DFT results

With r2SCAN, we obtain for tetragonal GaHf2 (space group #140) an electron phonon coupling lambda of 0.55, a three lowest branches share of lambda of 27 %, a superconducting temperature of 1.5 K, a superconducting temperature anisotropic of 1.7 K, a superconducting temperature by McMillan's formula of 1.7 K and a superconducting temperature by Allen and Dynes formula of 1.7 K. When it is measured, the superconducting temperature is 0.21 K (C16 (Al2Cu type)).
Calculations on CB electrons in orthorhombic Ca3P4 (space group #43) with HSE06 with spin–orbit coupling yield a Seebeck coefficient at 300 K (doping 1e+18 per cm³) of -550 μV/K, a Seebeck coefficient at 300 K (doping 1e+19 per cm³) of -354 μV/K, a Seebeck coefficient at 300 K (doping 1e+20 per cm³) of -173 μV/K and a Seebeck coefficient at 300 K (doping 1e+21 per cm³) of -42 μV/K.
With r2SCAN, we obtain for hexagonal CuLa3S7Sn (space group #173) a volume of 23.6 Å³ per atom.
Calculations on Sr6SnO8 (space group Fm-3m) (at 600 K) with r2SCAN yield a lattice thermal conductivity of 2.7 W/(m K), an isotopically pure lattice thermal conductivity of 2.7 W/(m K), a lattice thermal conductivity in 100 nm grains of 2.0 W/(m K), a lattice thermal diffusivity of 1.2 mm²/s, an isochoric heat capacity of 2.30 MJ/(m³ K) and a heat capacity weighted anharmonic linewidth percent of frequency of 5.9.
With r²SCAN with spin–orbit coupling, we obtain for p-type carriers in orthorhombic FePTa (space group #62) (remark: The undoped crystal's own electrons and holes change the coefficient by 10 μV/K or more up to 10²¹ per cm³ at 300 K, up to 10²¹ at 600 K and up to 10²¹ at 900 K, and the second set's often at heavier doping and lower temperature too. Those values, of which some even have their sign reversed, hang on the overlap, and on giving electrons and holes the same relaxation time. r2SCAN can close a real gap. HSE06 gives these bands no gap) a highest power factor over relaxation time (900 K) of 0.0052 ×10¹⁰ W/(m K² s).
Calculations on AlB12C2 (space group Cm) with r²SCAN and HSE06 (remark: signs depend on the cell's orientation) yield a piezoelectric strain coefficient (d11) of -1.8 pC/N, a piezoelectric strain coefficient (d12) of 1.0 pC/N, a piezoelectric strain coefficient (d13) of 1.4 pC/N, a piezoelectric strain coefficient (d15) of -3.4 pC/N, a piezoelectric strain coefficient (d24) of 0.8 pC/N and a piezoelectric strain coefficient (d26) of -2.6 pC/N.
With r²SCAN with spin–orbit coupling, we obtain for CB electrons in monoclinic Ag2HgS3SeSn (space group #8) (remark: The undoped crystal's own electrons and holes change the coefficient by 10 μV/K or more up to 10¹⁸ per cm³ at 600 K and up to 10¹⁹ at 900 K, and the second set's often at heavier doping and lower temperature too. Those values hang on the gap, and on giving electrons and holes the same relaxation time. r2SCAN usually makes a gap too narrow. HSE06 gives these bands a gap of 0.83 eV) a highest power factor over relaxation time (with a coefficient of at least 100 microvolt per K, 900 K) of 5.4 ×10¹⁰ W/(m K² s).
With r²SCAN+rVV10 and r²SCAN, we obtain for SrAg2SnSeS3 (space group P1) an electron Frohlich coupling of 1.09, an electron polaron binding of 24 meV, an electron polaron mass of 0.34 m_e, a hole Frohlich coupling of 1.34, a hole polaron binding of 29 meV and a hole polaron mass of 0.52 m_e.
With HSE06, we obtain for orthorhombic AlBiS5Sr2 (space group #36) an electronic permittivity of 5.73, a refractive index of 2.39, a birefringence of 0.203, a reflectance below the gap of 0.169 and an electronic polarisability of 32.4 Å³ per formula unit.
With HSE06 with spin–orbit coupling, we obtain for p-type carriers in orthorhombic Ca2O3Zn (space group #71) a Seebeck coefficient at 600 K (doping 1e+18 per cm³) of 840 μV/K, a Seebeck coefficient at 600 K (doping 1e+19 per cm³) of 641 μV/K, a Seebeck coefficient at 600 K (doping 1e+20 per cm³) of 443 μV/K and a Seebeck coefficient at 600 K (doping 1e+21 per cm³) of 246 μV/K.
Calculations on orthorhombic Cd3S2Se (space group #43) with r²SCAN+rVV10 and r²SCAN yield a largest shear thickness coupling k2 of 4.4 %, a largest clamped film e31f of 0.34 C/m² and a largest harvesting figure of 1.4 GPa.
With r2SCAN, we obtain for C40 CrSi2 (space group P6222) a percent change of axes for 1 percent of volume (a) of 0.35 and a percent change of axes for 1 percent of volume (c) of 0.30.
Calculations on orthorhombic dipotassium cyanurate (space group #63) with HSE06 yield an electronic permittivity of 2.58, a refractive index of 1.61, a birefringence of 0.288, a reflectance below the gap of 0.054 and an electronic polarisability of 12.2 Å³ per formula unit.
With r²SCAN+rVV10, we obtain for orthorhombic CsHoSe3Zn (space group #63) (calculated at 300 K) a median free path (heat carriers) of 16 nm, a median speed (heat carriers) of 1.5 km/s and a median lifetime (heat carriers) of 11 ps.
Calculations on holes in Pb2CdUO6 (space group P21/c) with r²SCAN with spin–orbit coupling yield a Seebeck coefficient at 300 K (doping 1e+18 per cm³) of 607 μV/K, a Seebeck coefficient at 300 K (doping 1e+19 per cm³) of 410 μV/K, a Seebeck coefficient at 300 K (doping 1e+20 per cm³) of 227 μV/K and a Seebeck coefficient at 300 K (doping 1e+21 per cm³) of 84 μV/K.
With r2SCAN, we obtain for tetragonal Ba2CuO6W (space group #139) (calculated at 600 K) a cubic forces at classical thermal displacements percent of harmonic of 24, a four phonon percent of heat carrying phonons scattering of 17 and a tunnelling percent of conductivity of 17.